Calculated properties

silicon-I, Zn–Cr defect pair (Zn_Si–Cr_i), charge 0, spin 2, about Cs symmetry, nucleus: Si with 4 Si at 2.33 to 2.42 Å and 1 Cr at 2.54 Å, 2.54 Å from the atom with the most spin, mean of 2 alike by DD-PBE0 on HSE06 geometries (remark: the isotropic part lacks core polarization) => Fermi-contact hyperfine coupling a for silicon-29 7.06 MHz, axial spin-dipolar term b of the ²⁹Si A-tensor (A∥ = a_iso + 2b) 1.07 MHz